DFT results

[DFT-HSE06] Ti₆In₂O (No. 123) (remark: doubtful: it includes the strain energy of another functional's geometry): ΔH_f = -0.69 eV atom⁻¹